ωB97M-V/SMD//B3LYP-D4 with no outer waters gives [InF₆]³⁻(aq) (singlet state, octahedral geometry) a WBI(In–F) of 0.37.
HSE06 ΔSCF gives an In atom (bonded to 4 As at 2.64 to 2.66 Å; 6.6 Å into the InAs from the interface) in a stack of In-terminated InAs(001) capped with HfO₂ (remark: atoms' shifts narrowly missed their lab check; one small model of the interface) an In 3d binding energy shift relative to the average inside the InAs layer of 0.02 eV.
harmonic transition-state theory on RPBE//rev-vdW-DF2 predicts that loss of one H atom from adsorbed CH₂ to the surface, forming CH* and H*, on Al-terminated CuAl₂(001) (θ phase) (remark: the surface itself rearranges) has a log₁₀ of the forward rate constant k_f (s⁻¹) at 200 °C of -0.2, a log₁₀ of the forward rate constant k_f (s⁻¹) at 300 °C of 2.2, a log₁₀ of the forward rate constant k_f (s⁻¹) at 400 °C of 3.9 and a log10 of the reverse rate coefficient in s⁻¹ per surface site at 300 °C, for unit coverages of the reacting species of 4.5.
r2SCAN+rVV10 on r2SCAN geometries gives an extra Ru atom in amorphous La2O3 (mean over cells' lowest sites) (remark: not checked against measurements; a learned potential made the glass; charge or spin leaves the guest in some cells) a (0/1-) charge transition level above the VBM of 3.12 eV.
LAK on r2SCAN geometries predicts that an O atom (bonded to 4 In; 3.41 Å from the defect) at an O vacancy (charge +2; the missing O was bonded to 2 In, 1 Ga and 1 Zn; nearest metals Zn at 2.1 Å, In at 2.5 Å, In at 2.5 Å, Ga at 2.7 Å and In at 3.5 Å) in a-InGaZnO (In:Ga:Zn = 3:1:1) (remark: such values missed their lab check; a learned potential made the glass; includes a lasting rearrangement of the glass; the sign means little, as η is near 1) has an oxygen-17 quadrupolar coupling C_Q of -1.68 MHz.
r2SCAN+rVV10//rev-vdW-DF2 predicts that the reaction 1/2 TiSi2(s) + SiH2I2(g) → 2 Si(s) + 1/2 TiI4(g) + H2(g) (remark: this method missed its lab check, putting depositions too far uphill) has a reaction energy without zero-point or thermal corrections of -0.32 eV, a Δ_rG at 200 °C, p_i = 1 bar for every gas of -0.51 eV, a Δ_rG at 300 °C, p_i = 1 bar for every gas of -0.55 eV and a Δ_rG at 400 °C, p_i = 1 bar for every gas of -0.59 eV.
PBE0-D3(BJ)//ωB97X-D3(BJ) predicts that the gas-phase ion-pair formation e⁻ + RhCp(CO)(SMe2) → Rh(CO)(SMe2)⁺ + Cp⁻ + e⁻ (remark: not checked against measurements; a ground state's spin is unsure) has a reaction threshold energy from thermochemistry at 0 K of 8.28 eV.
DFT-PBEsol predicts that the band of the Mo-N stretch of NH bonded to Mo and Si (mixed with the Si-N stretch of NH bonded to Mo and Si; one mode per cell) at the reacting site after the step N-H* + MoO2Cl2 → N-MoO2Cl* + HCl on NH₂/H-terminated Si(100)-(2×1) (one of each per dimer, all NH₂ on the same side of the dimer row) (cell area 1.2 nm²) (remark: the product may have lower forms) has an average length of the bonds undergoing the stretching vibration of 1.899 angstrom.
PBEsol ΔSCF on r2SCAN+rVV10 geometries predicts that an N atom (bonded to C and W, and to Al of the surface) of intact adsorbed W(NtBu)2(NMe2)2 on clean α-Al₂O₃(0001) slab (areal coverage of 0.73 per square nanometer) (remark: not checked against measurements) has a core-level N 1s binding-energy shift (relative to N bonded to C and W in gaseous W(NtBu)2(NMe2)2) of 0.74 eV.
r2SCAN+rVV10//rev-vdW-DF2 predicts that the reaction BH2F* → BH2* + F* on Ru(0001) (remark: not checked against measurements; a bond is so stretched that an adsorbate may be little more than its pieces) has a reaction energy for separately adsorbed reactants and products of 0.88 eV.
DFT (LDA) gives wurtzite GaN alloyed with La at 8.33% of the cation sites (zero pressure, one Ga₄₄La₄N₄₈ SQS) (remark: not checked against measurements) an electromechanical coupling coefficient k_t² of 2.5 %.
optB88-vdW//rev-vdW-DF2 predicts that the reaction CH3CH2I* → CH3CHI* + H* on Mo(110) (remark: the same calculation in rev-vdW-DF2 missed its lab check; the path may rise further; only an estimate, as no saddle converged; a reactant or product has no intact minimum; further bonds break past the saddle) has a transition-state energy relative to the adsorbed reactant of 0.44 eV and a transition-state energy relative to the gas-phase reactant of -0.97 eV.
CCSD(T)//ωB97X-D3(BJ) gives the gas-phase ion-pair formation e⁻ + ZrCl2(OEt) → ZrCl(OEt)⁺ + Cl⁻ + e⁻ (remark: not checked against measurements) a reaction threshold energy from thermochemistry at 0 K of 8.26 eV.
LAK on r2SCAN geometries predicts that an In atom (with a share of the trapped electrons; neighbours O at 2.20, 2.25, 2.41 and 2.44 Å; nearest metal Zn at 2.67 Å; 2.06 Å from the defect) at an O vacancy holding one H (charge -1; as H on metal; the missing O was bonded to 2 In, 1 Ga and 1 Zn; nearest metals In at 2.1 Å, Ga at 2.1 Å, Zn at 2.2 Å, In at 2.3 Å and Zn at 3.3 Å) in amorphous InGaZnO₄ (remark: such values missed their lab check, which had only other elements; a learned potential made the glass; it may ionize in a larger cell; metals trap two of the electrons, and in HSE06 such forms are almost never as stable as charge +1) has a nuclear quadrupole interaction constant C_Q(¹¹⁵In) of -278 MHz and an asymmetry parameter η of the electric field gradient tensor of 0.54.
r2SCAN+rVV10 gives a Cl atom (in Cl3OW; bonded to W) of reacted WOCl4 (split into Cl3OW (on Ni and Si) and Cl (on Si)) on clean NiSi(010) (Pnma setting, b the shortest axis) (areal coverage of 0.89 per square nanometer) (remark: the thin slab distorts; the surface is metastable, as it has a lower form; other products may be lower) an internuclear distance of the chlorine-tungsten bond of 2.25 angstrom and a vertical distance above the highest heavy atom of the adsorbate-free surface of 4.0 angstrom.
DFT-HSE06 gives wurtzite-type AlN doped with beryllium on 4.17% of the cation sites and oxygen on 4.17% of the anion sites (zero pressure, one Al₄₆Be₂N₄₆O₂ SQS) (remark: not checked against measurements) a lattice parameter a of 3.099 angstrom and a c lattice parameter of 4.945 angstrom.